First-principles data

crystal, space group, case, theory, result
CrB-type HfAl, Cmcm, -, "r2SCAN+rVV10, from the Fermi surface", mean plasma frequency 4.78 eV
LiBa₂Bi₂Sb, I4mm, -, r2SCAN+rVV10, width of the hyperbolic range of photon energy 1.69 eV; chroma C* 17; lightness L* 61; redness a* 17; yellowness b* -4; least plasma energy over polarisations 0.36 eV
ordered Ga₀.₅Al₁.₅O₃, Pna2₁, without spin polarization, r²SCAN, volume 9.3 Å³/atom
AsTeCl, C2/m, -, rev-vdW-DF2, net magnetic moment 0.00 μB/atom
LuNi₂Ge₂, I4/mmm, -, r²SCAN, net magnetic moment 0.00 μB/atom
Ba₃SnS₄, R3m, -, r2SCAN+rVV10, density-of-states mass of the electrons 2.20 mₑ; electron mass in the lightest direction 0.75 mₑ; electron mass in the heaviest direction 0.93 mₑ; electrons' distance to the next band at their edge 0.11 eV; density-of-states mass of the holes 0.41 mₑ; hole mass in the lightest direction 0.36 mₑ
Ba₃Au₂, P4/mbm, -, anisotropic Eliashberg theory in r2SCAN, superconducting temperature by anisotropic Eliashberg theory in r2SCAN 0.0 K
inverse perovskite Ba₃PbO, Pm3̄m, -, r²SCAN, net magnetic moment 0.00 μB/atom